Simulation summary

formula & case & functional & remark & result \\
\hline
perovskite SrTiO3 with 1 Al for Ti and 1 interstitial H in 8 formula units & lowest arrangement found, stress-free, space group P1 & DD-PBE0 on r2SCAN+rVV10 geometries & not checked against measurements & theoretical band gap 3.4 eV \\
wurtzite AlN alloyed with Mg at 4.17% of the metal sites and O at 4.17% of the non-metal sites & stress-free, single Al46Mg2N46O2 special quasirandom structure, collective polarization reversal through the hexagonal-BN-like intermediate & HSE06 on r2SCAN+rVV10 geometries & - & theoretical band gap (at the transition state) 4.6 eV \\